Within PBE+D3(BJ), a (110)-oriented surface of Li1 Zn1 in Pm-3m, cubic (film 4.3 angstroms in thickness) is found to have a density of states within about 0.2 eV of the Fermi level of 0.565 states/eV per atom.

Within DFT (PBEsol), the (010) surface of Ga2AlN3 in Imm2 (4.7 Å film) is found to have a surface energy of 2.0 J/m².

Within HSE03, a (010)-oriented surface of Hf1 Pd1 Si1 in Pnma, orthorhombic (film 9.7 angstroms in thickness) (remark: doubtful: the step to a band edge, which was taken from another method's bands, may not hold here) is found to have a work function of 4.5 eV.

Within DFT (PBEsol), Ta substituting for Nb in C1 N1 Nb2 in P-3m1, trigonal (biaxial ε_∥ = +2% on (0001), doping level 1/18) is found to have a density of states within about 0.4 eV of the Fermi level of 0.425 states/eV per atom.

A (001)-oriented surface of Pt2Mo-type VNi2 (film 15.0 angstroms in thickness) was studied in DFT (PBEsol), where its density of states within about 0.2 eV of the Fermi level equals 1.102 states/eV per atom.

Within DFT (PBE), a (110)-oriented surface of Cd1 Na2 Si1 in F-43m, cubic (film 4.9 angstroms in thickness) (remark: doubtful) is found to have a work function of 2.4 eV.

Ag1 Cl4 Cu3 in P-43m, cubic was studied in DFT (PBE), where its bulk modulus equals 43 GPa.

Nb substituting for Ta (site 4 of 4) in S2 Ta3 in Aem2, orthorhombic (substituted fraction x = 1/24) was studied in DFT (PBE), where its lattice constant a equals 7.528 Å, its lattice constant b equals 17.39 Å, its lattice constant c equals 5.648 Å, its mean distance from the doped site to its 3 nearest neighbours equals 2.475 Å and its change in volume per atom equals 0.056 %.

Within WC, a (010)-oriented surface of Ga1 In2 P3 in Imm2, orthorhombic (film 6.1 angstroms in thickness) is found to have an ionization potential of 5.0 eV.

A sheet of Hf2SSeTe2 in Cm (1 layer) was studied in rev-vdW-DF2 (remark: doubtful), where its density of states within about 0.2 eV of the Fermi level equals 0.143 states/eV per atom.

Within MACE-MPA-0 (machine-learned potential), MgCdZn2O4 in Amm2 (remark: without LO-TO splitting) is found to have a highest zone-center phonon frequency of 549 cm⁻¹.

A neutral Ba vacancy (site 2 of 4) in Ba3 S1 Se2 in P-6m2, hexagonal (36-atom host supercell) was studied in DFT (PBE) (remark: doubtful: the moment doesn't fit the electron count, so bands are partly filled on this k-mesh), where its calculated widest gap near the Fermi level equals 2.052 eV and its calculated gap between filled and empty levels equals 0.000 eV.

S substituting for Se in 1T-titanium(IV) selenide (substituted fraction x = 1/18) was studied in r2SCAN+D3(BJ), where its density of states within about 0.4 eV of the Fermi level equals 0.231 states/eV per atom.

A sheet of Sn2GeTe3Se3 was studied in HSE06+D3(BJ) (remark: doubtful: this k-mesh is coarse for a metal), where its work function equals 5.3 eV.

Within r2SCAN meta-GGA, a (001)-oriented surface of titanium(II) selenide in Pnma, orthorhombic (film 6.3 angstroms in thickness) is found to have a work function of 4.1 eV.

Within DFT (PBEsol), a (100)-oriented surface of Pb5 S2 Se2 Te1 in I4mm, tetragonal (film 6.5 angstroms in thickness) is found to have an ionization potential of 4.4 eV.

Pd2 S1 Se2 Te1 in P21, monoclinic was studied in PET-OMAD-S (machine-learned potential), where its shear modulus (Hill average) equals 21.57 GPa, its Young's modulus (Hill average) equals 54.66 GPa, its highest zone-centre vibration of the computed cell equals 357.4 cm⁻¹, its Poisson's ratio (Hill average) equals 0.267, its longitudinal speed of sound in a polycrystal equals 3.247 km/s and its transverse speed of sound in a polycrystal equals 1.831 km/s.

Within DFT (PBEsol), Ni1 Ru3 in Pmmm, orthorhombic is found to have a lattice constant a of 2.641 Å, a lattice constant b of 3.706 Å, a lattice constant c of 5.183 Å, a density of 11.85 g/cm³, a mean distance to the nearest neighbour of 2.553 Å and a shortest distance between two atoms of 2.514 Å.

Within DFT (PBE), Sc3Al2N5 in Immm is found to have a shear modulus (Hill average) of 148.8 GPa, a Young's modulus (Hill average) of 362.0 GPa, a Poisson's ratio (Hill average) of 0.217, a longitudinal speed of sound in a polycrystal of 9.942 km/s, a transverse speed of sound in a polycrystal of 5.979 km/s and an elastic Debye temperature of 903.9 K.

Ti substituting for Sc in C15 ScAl2 in Fd-3m, cubic (substituted fraction x = 1/8) was studied in r2SCAN meta-GGA, where its lattice constant a equals 7.516 Å, its mean distance from the doped site to its 16 nearest neighbours equals 3.126 Å and its change in volume per atom equals -1.558 %.

A two-dimensional crystal of Bi1 Sb3 Se3 Te3 in Cm, monoclinic (2-layer) was studied in DFT-LDA, where its electron affinity equals 5.0 eV.

Within PBE0@PBE, a two-dimensional crystal of Mo1 S1 Se1 in P63mc, hexagonal (3-layer) (remark: doubtful) is found to have an electron affinity of 2.9 eV.

Cd3 Mg2 Se1 Te4 in Cm, monoclinic was studied in SevenNet-l3i5 (machine-learned potential) (remark: without LO-TO splitting), where its highest zone-center phonon frequency equals 244 cm⁻¹.

brucite H2MgO2 in P-3m1 was studied in r2SCAN+rVV10, where its lattice constant a equals 3.134 Å and its lattice constant c equals 4.611 Å. Experimentally, H2MgO2 (P-3m1) has a = 3.147, c = 4.769 Å (brucite, 299 K, X-ray diffraction).